With optB88-vdW+U, we obtain for CaCrF6 (R-3m) (on the lattice of SrCrF6) a DOS within ~0.2 eV of E_F of 0.518 states/eV per atom, a spin polarization near the Fermi level of 100 % and a maximum local spin moment of 2.191 Bohr magnetons.

Calculations on GaAlFeTa6 (P-6) (+1% uniaxial deformation along [0001], cell otherwise fixed) with GGA-PBEsol yield a DOS within ~0.2 eV of E_F of 0.604 states/eV per atom, an energy difference ΔE with respect to the unstrained lattice of 1.284 meV atom⁻¹ and a uniaxial normal stress (compression negative) of 2.555 GPa.